DFT results

Crystal; Symmetry; Case; Method; Remark; Result
O-site vacancy at the (110)-plane 180° domain wall in Pca2₁ orthorhombic HfO₂; -; with the tetragonal pattern reversed and the polar layers in register, charge +2, defect at (0.25, 0.75, 0.25) of the non-polar parent's cell, 3-fold O site, one defect per 73 Å² of wall; LDA on r2SCAN+rVV10 geometries; "not checked against measurements; uncorrected for its images' field, which can attract the wall"; "binding energy to the wall (positive if they attract) 0.855 eV; size of its energy difference between the two domains 0.000 eV"
arsenic on the boron site in freestanding monolayer h-BN; -; -; dielectric-dependent range-separated hybrid r2SCAN; such values missed their lab check; "transition level above valence band (+1/0) 0.75 eV; transition level relative to the vacuum level (+1/0) -7.10 eV"
amorphous SiO₂ film surface with an areal OH density of 4.1/nm²; -; reaction O-H* + WF6 → O-WF5* + HF, 1.45 nm² cell; ωB97M-V//r2SCAN+rVV10; "r2SCAN+rVV10 missed its lab check on barriers; one patch of a glass that a learned potential made; the slab has a lower form"; "activation barrier (from the adsorbed state) 0.64 eV; transition-state energy (relative to the separated reactants) 0.09 eV"
amorphous In-Zn oxide (In:Zn = 5:1); -; "H atom (neighbours In at 1.87 Å (which has 4 O), In at 2.11 Å (5 O), In at 2.19 Å (5 O); nearest O at 2.54 and 2.57 Å) at an O vacancy holding two H (charge +1; as two H on metals; the missing O was bonded to 3 In; nearest metals In at 2.1 Å, In at 2.1 Å, In at 2.2 Å, Zn at 3.3 Å and Zn at 3.4 Å)"; HSE06 on r2SCAN geometries; "a learned potential made the glass; the structure isn't a minimum in HSE06; this form is never the stable one in HSE06"; "isotropic ¹H hyperfine coupling 8.2 MHz; principal ¹H hyperfine value (smallest in size) 5.7 MHz; principal ¹H hyperfine value (middle in size) 6.7 MHz; principal ¹H hyperfine value (largest in size) 12.2 MHz"
Si(100)-p(2×2) (clean, buckled dimers); -; "surface Si atom (bonded to 3 Si, and to N of the adsorbate; 0.4 Å below the adsorbate-free surface's top heavy atom) beside reacted SiH3(NiPr2) (split into C6H16NSi (on Si) and H (on Si)), coverage 0.85 per nm²"; r2SCAN on r2SCAN+rVV10 geometries; other products may be lower; "Bader charge of Si (ground state) 0.20 e; Bader charge of Si (with the core hole, counting its charge) -0.63 e"
Ru(acetylacetonate)3 adsorbate on the Ru(101̄5) slab; -; acac: acetylacetonate; detailed balance with unit sticking on optB88-vdW//rev-vdW-DF2; the same calculation in rev-vdW-DF2 missed its lab check on binding energies; "log10 of the desorption rate constant in s⁻¹ (200 °C) -37.8; log10 of the desorption rate constant in s⁻¹ (300 °C) -27.3; log10 of the desorption rate constant in s⁻¹ (400 °C) -19.9"
low-density a-InGaZnO₄ (ρ = 4.75 g/cm³); -; "In atom (neighbours O at 2.12, 2.12 and 2.13 Å; nearest metal In at 3.25 Å; 2.36 Å from the defect) with the most spin in its sphere at an O vacancy (charge +1; the missing O was bonded to 3 In and 1 Ga; nearest metals In at 2.3 Å, Ga at 2.3 Å, In at 2.4 Å, In at 2.5 Å and In at 3.6 Å)"; HSE06 on r2SCAN geometries; "a learned potential made the glass; this form is never the stable one in HSE06"; "net s spin on the atom (in its PAW sphere) 0.092 electrons; net p spin on the atom (in its PAW sphere) 0.065 electrons; net d spin on the atom (in its PAW sphere) 0.010 electrons"
clean Mo(110); -; "MoCl5 adsorbed on a full inhibitor layer of pinacolborane (bound by HBpin → BC6H12O2* + ½ H2; 2.6 per nm²), 1.54 nm² cell"; optB88-vdW//r2SCAN+rVV10; "not checked against measurements; the adsorbed precursor is ionized, so this holds only at about one per cell"; molecular adsorption energy (negative if bound) -2.05 eV
V3B2; P4/mbm; (110) top surface, current in that plane and perpendicular to [001], single crystal with fully diffuse surfaces; r2SCAN + a Boltzmann size-effect model; "not checked against measurements; its bulk resistivity comes from a calculation that missed its lab check"; "thin-film resistivity at 295 K (5 nm thick) 23.6 μΩ cm; thin-film resistivity at 295 K (10 nm thick) 17.9 μΩ cm; thin-film resistivity at 295 K (20 nm thick) 14.8 μΩ cm"
gas-phase dissociation SiMe(OEt) → SiMe + OEt; -; -; CCSD(T)//ωB97X-D3(BJ); "not checked against measurements; a structure keeps a stray imaginary mode"; bond dissociation energy at 0 K 4.76 eV
gas-phase reaction SeEt2 → SeHEt + C2H4; -; -; r2SCAN-D4//PBE0-D3(BJ); not checked against measurements; activation enthalpy at 298 K (one step) 227.9 kJ/mol
thermal Al₃Ti ALD with the precursor TiI₄ pulsed before the co-reactant AlH₃(N(CH₃)₃) on aluminum-terminated Al₃Ti(110); -; doses: 10 Pa for 2 s then 100 Pa for 10 s, with 5 s purges; a mean-field microkinetic model on RPBE//rev-vdW-DF2 (worse than guessing on published processes); "this model missed its lab check; some by-products' volatility is assumed; saturation is unsure, as dense layers rebuild the surface; the cycles deposit an excess of the co-reactant's metal, off the film's composition; the amount may depend on the film's assumed reach; the co-reactant alone keeps depositing its own metal"; "net Al growth per cycle (200 °C) 1.7e+06 atoms/nm²; net Ti growth per cycle (200 °C) 5.0 atoms/nm²"
V_O in a-In-Ga-Zn-O (In:Ga:Zn = 1:2:1); -; 171-atom sample no. 4; HSE06 (relaxed in HSE06); "a learned potential made the glass; not checked against measurements; the RPA puts such levels lower in energy"; transition level below conduction band (+2/0, between each charge's most stable site) -0.28 eV
clean W(100); -; one impact of a neutral 8 eV He atom, incident along the normal, on a line that passes 1.27 Å from W at the top and 1.01 Å from W 1.5 Å below the top, slab at 0 K, depths below the host's highest atom, negative above it; r2SCAN molecular dynamics; one trajectory, not a mean; "kinetic energy of the projectile (at 19.6 fs) 3.53 eV; kinetic energy of the projectile (at 24.9 fs) 2.96 eV; kinetic energy of the projectile (at 34.2 fs) 5.26 eV; kinetic energy of the projectile (at 41.9 fs) 6.69 eV; kinetic energy of the projectile (at 49 fs) 7.29 eV; kinetic energy of the projectile (at 55.8 fs) 7.50 eV"
initially bare RuAl(110), after adsorbing 8.0 Cl per nm²; -; reaction 1/2 Cl2(g) → Cl(surface), 1.00 nm² cell; RPBE//r2SCAN+rVV10; "r2SCAN+rVV10 missed its lab check; r2SCAN+rVV10's magnetism here may be an artefact"; "mean reaction energy (from zero up to this coverage) -1.70 eV; mean reaction energy (from 4.0 per nm² up to this coverage) -1.59 eV"
an O vacancy near the interface of amorphous Al2O3 on amorphous InGa3Zn2O8; -; 1.9 Å into the amorphous Al2O3 from interface 2, total charge +2, reaction: H in the O vacancy + H on a nearby anion → the vacancy + H2; HSE06 + transition-state theory with a kT/h prefactor; "one path at one site in one model; not checked against measurements"; "log10 of the zero-point-corrected forward rate per second (at 125 °C) -0.1; log10 of the zero-point-corrected forward rate per second (at 400 °C) 5.5; log10 of the zero-point-corrected reverse rate per second (at 125 °C) 5.1; log10 of the zero-point-corrected reverse rate per second (at 400 °C) 8.6"
otherwise H-covered Al0.25Ga0.75N(0001); -; reaction NH2* + H* → NH3(g) (recombinative desorption) at two neighbouring top atoms (Ga-NH2 and Ga-H), H on three top atoms in four, 1.04 nm² cell; transition-state theory on ωB97M-V//r2SCAN+rVV10; "r2SCAN+rVV10 missed its lab check on barriers; one random arrangement of the alloy; the products lie above the transition state; the surface rearranged as it relaxed"; "log10 of the rate constant of crossing the barrier in s⁻¹ (700 °C) 4.4; log10 of the rate constant of crossing the barrier in s⁻¹ (900 °C) 6.0; log10 of the rate constant of crossing the barrier in s⁻¹ (1100 °C) 7.1"
monoclinic HfZrO₄ (hafnium zirconate); Pc, No. 7; tungsten on the hafnium site, net spin 2 μB at charge -2 and 1 μB at charge -3; DD-r2SCAN; one charge is never the lowest (negative U); "mass-weighted displacement ΔQ between the charge states (-2/-3) 7.68 amu^½ Å; largest displacement of an atom between the charge states (-2/-3) 0.43 Å"
gallium zinc oxide (amorphous, 1 Ga per 1 Zn); -; "O atom (bonded to 1 Ga and 2 Zn; to 2 Ga and 1 Zn without the defect; 1.51 Å from the defect) at interstitial H (charge -1; as a hydroxyl; nearest metals Ga at 2.2 Å, Ga at 2.4 Å, Zn at 2.4 Å, Zn at 2.6 Å and Zn at 2.7 Å)"; r2SCAN; "such values missed their lab check; a learned potential made the glass; metals trap two of the electrons, and in HSE06 such forms are almost never as stable as charge +1; includes a lasting rearrangement of the glass"; "quadrupole coupling C_Q of ¹⁷O -2.94 MHz; field-gradient asymmetry η 0.83"
CHNH adsorbed on the (101̄2) facet of TaSi₂ with Si as the terminating layer; -; -; RPBE//rev-vdW-DF2; the same calculation in rev-vdW-DF2 missed its lab check; formation energy (against CH4(g), NH3(g) and H2(g)) 1.72 eV
reaction HfFCl₂(g) → HfFCl(g) + Cl(g); -; -; PBE0-D3(BJ)//ωB97X-D3(BJ); not checked against measurements; bond dissociation energy at 0 K 5.26 eV
(0001) surface of LaF₃; -; reaction La(NMe2)* + F* + HNMe2(g) → La(NMe2)2* + HF(g) at a top La atom (originally bonded to 9 F), 1.33 nm² cell; ωB97M-V//r2SCAN+rVV10; "not checked against measurements; a state may be metastable"; reaction energy of the ligand's uptake 1.75 eV
clean GaN(0001̄) surface with gallium adatoms in a (2×2) arrangement; -; "reaction NH3(g) → NH2* + H* (dissociative adsorption; NH2 goes to the Ga adatom and H to the N rest atom) at an adatom and the nearest rest atom (bare Ga and bare N), 1.05 nm² cell"; r2SCAN+rVV10; -; "length of the new N-Ga bond in the product 1.84 Å; length of the new H-N bond in the product 1.02 Å"
aqueous conversion of [Cu(C2H3O2)2(H2O)3] (square pyramidal, doublet, ligand bound by 2 carboxyl O) to [Cu(C2H3O2)2(H2O)4] (octahedral, doublet, ligand bound by 2 carboxyl O); -; "balanced by liquid water; ligand, in any protonation state: acetate"; r2SCAN-D4/SMD//B3LYP-D4 with no outer waters; not checked against measurements; standard Gibbs energy change at 25 °C 9.9 kJ/mol
F-terminated amorphous Al₂O₃ (7.2 F nm⁻²); -; "surface Al atom (bonded to F and 3 O; 1.6 Å below the adsorbate-free surface's top heavy atom) beside intact adsorbed aniline, coverage 0.90 per nm²"; PBEsol ΔSCF on r2SCAN+rVV10 geometries; "its lab check passed, but had no case like this; one small patch, and a learned potential made the glass; the surface is metastable, as it has a lower form; its calibration, in a metal, may not carry over; a bond of the surface opens"; core-level Al 2p3/2 binding energy (from the vacuum level of the adsorbate-free surface, calibrated to one measured line) 80.86 eV
a free-standing (-111) film of 5 cation layers cut from monoclinic (P21/c) ZrO2; -; with 2 × (O replaced by 2 F) on each face per 44 Å² cell; r2SCAN+rVV10; not checked against measurements; "mean cation Bader charge in cation layer 1 (counted from the face with the higher vacuum level) 2.70 e; mean cation Bader charge in cation layer 2 (counted from the face with the higher vacuum level) 2.67 e; mean cation Bader charge in cation layer 3 (counted from the face with the higher vacuum level) 2.67 e; mean cation Bader charge in cation layer 4 (counted from the face with the higher vacuum level) 2.67 e; mean cation Bader charge in cation layer 5 (counted from the face with the higher vacuum level) 2.72 e"
the reactant complex of the gas-phase protolysis SiH3N(CH3)2 + HCl → SiH2ClN(CH3)2 + H2; -; singlet; ωB97X-D3(BJ); -; "entropy at 298 K and 1 bar relative to the separated reactants -130.8 J/(mol K); N-H distance (additional bond between the two reactants) 1.64 Å; N-H Mayer bond order (additional bond between the two reactants) 0.13; total Hirshfeld charge on the first reactant's atoms 0.16 e"
Ir₈₀P₂₀ (amorphous); -; melt-quenched, atoms at rest; PBEsol + Kubo-Greenwood; "the same calculation in r2SCAN missed its lab check on glasses; a learned potential made the glass"; residual resistivity 136 μΩ cm
the gas-phase dissociative ionization e⁻ + MoCl4(NEt2) → MoCl4 + NEt2⁺ (rearranged) + 2 e⁻; -; -; ωB97M-V//ωB97X-D3(BJ); not checked against measurements; thermochemical threshold energy at 0 K 6.84 eV
indium gallium oxide (amorphous, 1 In per 5 Ga); -; "Ga atom (bonded to 4 O; 4.00 Å from the defect) at interstitial H (charge -1; as H on metal; nearest metals Ga at 1.7 Å, In at 2.3 Å, Ga at 2.5 Å, In at 2.8 Å and In at 3.1 Å)"; r2SCAN; "such values missed their lab check; a learned potential made the glass; usually not the lowest form at this charge"; "quadrupole coupling C_Q of ⁷¹Ga 9.9 MHz; field-gradient asymmetry η 0.39"
an isolated pair of neutral Mg and In atoms; -; lowest electronic state found, relative to the separate atoms; scalar-relativistic r2SCAN; not checked against measurements; "interaction energy (1.1 Å apart) 66.22 eV; interaction energy (1.2 Å apart) 43.50 eV; interaction energy (1.3 Å apart) 29.34 eV; interaction energy (1.4 Å apart) 20.26 eV; interaction energy (1.5 Å apart) 14.25 eV; interaction energy (1.6 Å apart) 10.13 eV"
amorphous multicomponent oxide with In, Ga and Zn cations in a mole ratio of 2:1:3; -; Zn atom (bonded to 4 O at 1.90 to 2.02 Å), defect-free, quenched sample 2; LAK on r2SCAN geometries; "such values missed their lab check; a learned potential made the glass"; quadrupole coupling C_Q of ⁶⁷Zn -22.3 MHz